DFT results

Calculations on S on the Se site (S_Se) (site 1 of 3) in a sheet of Se3 Te1 W2 (doped with 16.7% sulfur) with PBEsol (remark: doubtful) yield an electron affinity χ of 5.08 eV. Calculations on an atomically thin sheet of Nb2 Pt1 S4 Se2 [C2/m, No. 12] (layer number N = 1) with rVV10 yield a near-Fermi-level density of states (DOS, window half-width ≈ 0.2 eV) of 0.194 states/eV per atom. With HSE06, we obtain for B on the Sn site (B_Sn) in stannite-type copper zinc tin selenide (1 out of 4) a computed largest gap near EF of 0.780 eV and a computed HOMO-LUMO gap of 0.000 eV. In experiments on undoped Cu2ZnSnSe4 (kesterite), the band gap is 1.0 eV (direct). Calculations on a (010) slab of Li2 O4 Pb1 Rb2 [C2/m, No. 12] (3.4 Å thick film) with HSE06 yield an electron affinity χ of 1.68 eV. With r2SCAN, we obtain for rocksalt gadolinium monobismuthide a net spin moment of 3.50 μB per atom. Calculations on Sb on the Pb site (Sb_Pb) (next to 4 S and 2 Te) in Pb2 S1 Te1 [P1̄, No. 2] (1 out of 16) with r2SCAN yield a length of lattice vector a of 4.412 Å, a b lattice parameter of 7.497 Å, a lattice parameter c of 7.719 Å, a mean distance between the dopant and its 6 nearest neighbours of 2.939 Å and a volumetric strain based on volume per atom of -0.697 %. Calculations on Ti on the Nb site (Ti_Nb) (6-fold site) in B2 Nb3 [P4/mbm, No. 127] (1 out of 18) with r2SCAN yield a near-Fermi-level density of states (DOS, window half-width ≈ 0.4 eV) of 0.327 states/eV per atom. Calculations on Fe2 Pr1 Si2 [I4/mmm, No. 139] with PBEsol yield a net spin moment of 0.33 μB per atom.